First-principles data

Q: What does r2SCAN meta-GGA give for the yttrium zirconium arsenide YZrAs (I4/mmm)?
A: The ε′(633 nm) is 1.7 and the absorptive part ε2 of the complex permittivity for 633 nm light is 14.

Task: estimate the r2SCAN meta-GGA result for intermetallic WIrPt (Imm2).
Answer: ε′(633 nm) 12 and absorptive part ε2 of the complex permittivity for 633 nm light 33

Q: What does r2SCAN meta-GGA give for intermetallic Ca₅Rh₂Zn₅ (C2/m)?
A: The ε′(633 nm) is -5.6 and the absorptive part ε2 of the complex permittivity for 633 nm light is 12.

Task: estimate the r2SCAN meta-GGA result for PtGaSn (F-43m).
Answer: ε′(633 nm) -3.8 and absorptive part ε2 of the complex permittivity for 633 nm light 13

Task: estimate the r2SCAN+rVV10 result for intermetallic Ba₂CaIr (Immm).
Answer: ε′(633 nm) 1.8 and absorptive part ε2 of the complex permittivity for 633 nm light 8.8

Q: What does r2SCAN meta-GGA give for intermetallic Mg₈In₂Sn (C2/m)?
A: The ε′(633 nm) is -31 and the absorptive part ε2 of the complex permittivity for 633 nm light is 22.

Task: estimate the r2SCAN meta-GGA result for Mg2In3Ga2 (P-1).
Answer: ε′(633 nm) -28 and absorptive part ε2 of the complex permittivity for 633 nm light 34

Q: What does r2SCAN meta-GGA give for La2CuAu3 (Pmm2)?
A: The ε′(633 nm) is -8.4 and the absorptive part ε2 of the complex permittivity for 633 nm light is 7.2.

Q: What does r2SCAN meta-GGA give for intermetallic Sc₄NiAu₂Zn (R3̄m)?
A: The ε′(633 nm) is 0.08 and the absorptive part ε2 of the complex permittivity for 633 nm light is 9.6.

Q: What does r2SCAN meta-GGA give for D019 Sc₃In?
A: The ε′(633 nm) is -2.5 and the absorptive part ε2 of the complex permittivity for 633 nm light is 15.

Task: estimate the r2SCAN meta-GGA result for intermetallic FeRu₄Ir₄ (I4/mmm).
Answer: ε′(633 nm) -25 and absorptive part ε2 of the complex permittivity for 633 nm light 46

Task: estimate the r2SCAN meta-GGA result for intermetallic RuRhPt₂ (Cm).
Answer: ε′(633 nm) -34 and absorptive part ε2 of the complex permittivity for 633 nm light 31